Computed values

| Compound | Space group | System | Functional | Mean distance to the nearest neighbour [Å] | Mean distance from the In site to its 6 nearest neighbours [Å] |
|---|---|---|---|---|---|
| InLuO3 | R32, no. 155 | in the GaLuO3 lattice | DFT-PBE | 2.087 | 2.145 |